Computed values

[r²SCAN] Sr3FeRhO7(101) surface (space group I4mm), O-terminated, with RhO, O and Sr beneath and, on the other side, FeO-terminated, with O and Sr beneath: avg. surface energy γs = 1.11 J/m^2, half the trace of the mean surface stress tensor (tensile positive) = 1.1 N/m
[r²SCAN] LaRh2Si2N(103) surface (space group I4/mmm), N-terminated, with Rh beneath and, on the other side, Rh-terminated, with Si beneath: avg. surface energy γs = 1.58 J/m^2, half the trace of the mean surface stress tensor (tensile positive) = 0.3 N/m
[r²SCAN] Sc8Ru2Ga(011) surface (space group Imm2), terminated by half a plane of Sc, with ScRu beneath and, on the other side, terminated by half a plane of Sc, with Ga beneath: avg. surface energy γs = 1.45 J/m^2, half the trace of the mean surface stress tensor (tensile positive) = 1.5 N/m
[r²SCAN] pentavanadium octasulfide(100) surface (space group C2/m), S-terminated, with S and 3 V beneath and, on the other side, VS2-terminated, with VS2 beneath: avg. surface energy γs = 0.59 J/m^2, half the trace of the mean surface stress tensor (tensile positive) = 1.0 N/m
[r²SCAN] La2Au4SnBi(10-10) surface (space group P-3m1), LaAu2-terminated, with LaAu2 beneath and, on the other side, SnBi-terminated, with LaAu2 beneath: avg. surface energy γs = 0.90 J/m^2, half the trace of the mean surface stress tensor (tensile positive) = 1.9 N/m
[r²SCAN] NbPd3Zn2(100) surface (space group P4/mmm), NbZn2-terminated, with 3 Pd beneath and, on the other side, terminated by 3 Pd, with NbZn2 beneath: avg. surface energy γs = 2.01 J/m^2, half the trace of the mean surface stress tensor (tensile positive) = 1.6 N/m
[r²SCAN] ErZn12(100) surface (space group I4/mmm), terminated by half a plane of Zn, with Zn and 4 Zn beneath and, on the other side, terminated by half a plane of Zn, with ErZn4 beneath: avg. surface energy γs = 1.18 J/m^2, half the trace of the mean surface stress tensor (tensile positive) = 1.4 N/m
[r²SCAN] Ca4Fe9O17(100) surface (space group C2), FeO-terminated, with 2 O, FeO and CaO beneath and, on the other side, terminated by 2 O, with Ca beneath: avg. surface energy γs = 1.24 J/m^2, half the trace of the mean surface stress tensor (tensile positive) = 0.6 N/m